Calculated properties

compound & case & functional & remark & transition level above valence band of Si0.5Ge0.5 (0/-1) [eV] & transition level above valence band of Si0.5Ge0.5 (0/-2) [eV] \\
\hline
interstitial O near the interface of SiO2 on Si0.5Ge0.5(001) strained to Si & 1.7 Å into the Si0.5Ge0.5 from interface 1, bonded to 2 Si at charge 0, bonded to 3 Si at charge -2 & r2SCAN meta-GGA & one site in one model; one charge is only metastable; its depth differs with its charge; the same calculation in HSE06 missed its lab check & 4.04 & 2.18 \\